DFT results

1T-PtSe2 (No. 164), biaxially strained by +1% in the (0001) plane | PBE+D3(BJ) | lowest ω_opt(Γ) (< 0 if imaginary): 157.1 cm-1
Bi2FeAlO6 (No. 123) | MACE-MPA-0 (machine-learned potential) | lowest ω_opt(Γ) (< 0 if imaginary): -256.1 cm-1
Mn2HgPb (No. 123) | PET-OMat-S (machine-learned potential) (remark: not the ground state) | lowest ω_opt(Γ) (< 0 if imaginary): 46.24 cm-1
Cd7S5Se2 (No. 160) | PET-MAD-S 1.6+D3(BJ) (machine-learned potential) | lowest ω_opt(Γ) (< 0 if imaginary): 19.29 cm-1
rock-salt NbC (No. 225), biaxially strained by -2.4% in the (001) plane | LDA | lowest ω_opt(Γ) (< 0 if imaginary): 513.0 cm-1
zinc-blende AlAs, shear strain of +2.25% between the [110] and [001] directions | PBEsol | lowest ω_opt(Γ) (< 0 if imaginary): 351.0 cm-1 | ε∞ (isotropic average): 9.585; vs expt.: unstrained AlAs (F-43m): electronic permittivity 8.16 (300 K)
WMo (Cmmm), -2% biaxial strain in the (010) plane | EAM (force field) | lowest ω_opt(Γ) (< 0 if imaginary): 157.9 cm-1
hexagonal diamond Sn | PBEsol | lowest ω_opt(Γ) (< 0 if imaginary): 24.98 cm-1